With r²SCAN, we obtain for an In atom (bonded to 6 O; 3.56 Å from the defect) at interstitial H (charge -1; as H on metal; nearest metals In at 1.8 Å, In at 2.3 Å, Ga at 2.4 Å, Ga at 2.6 Å and Ga at 2.9 Å) in amorphous indium-gallium oxide (3:1 In:Ga) (remark: such values missed their lab check, which had only other elements; a learned potential made the glass; it may ionize in a larger cell; usually not the lowest form at this charge) a C_Q(¹¹⁵In) of 157 MHz and a η (EFG) of 0.66.

Calculations on an In atom (bonded to 5 O at 2.10 to 2.17 Å) in amorphous indium-zinc oxide (5:1 In:Zn) (pristine, quenched model 6) with LAK on r2SCAN geometries (remark: such values missed their lab check, which had only other elements; a learned potential made the glass) yield a C_Q(¹¹⁵In) of 278 MHz.

With LAK on r2SCAN geometries, we obtain for an In atom (bonded to 6 O; 3.70 Å from the defect) at an O vacancy with one H 2.5 Å away (charge -1; as H on metal; the missing O was bonded to 3 In and 1 Ga; the metals nearest to the vacant site are Ga at 1.6 Å, In at 2.1 Å, In at 2.2 Å, In at 2.4 Å and In at 3.6 Å) in amorphous oxide with a metal composition of In:Ga:Zn = 10:1:1 (remark: such values missed their lab check, which had only other elements; a learned potential made the glass; the structure isn't a minimum in HSE06; metals trap two of the electrons, and in HSE06 such forms are almost never as stable as charge +1) a C_Q(¹¹⁵In) of -219 MHz.

With LAK on r2SCAN geometries, we obtain for an In atom (bonded to 5 O; to 4 O without the defect; 3.36 Å from the defect) at an O vacancy with one H 4.4 Å away (charge -1; as H on metal; the missing O was bonded to 2 In and 2 Zn; the metals nearest to the vacant site are In at 1.8 Å, In at 2.0 Å, Zn at 2.2 Å, Zn at 3.2 Å and In at 3.5 Å) in amorphous indium-zinc oxide (2:1 In:Zn) (remark: such values missed their lab check, which had only other elements; a learned potential made the glass; the structure isn't a minimum in HSE06; it may ionize in a larger cell; metals trap two of the electrons, and in HSE06 such forms are almost never as stable as charge +1) a C_Q(¹¹⁵In) of -243 MHz.